thallium gadolinium selenide (TlGdSe<sub>2</sub>) (R-3m)
functional: DFT (r2SCAN)
bulk modulus: 42 GPa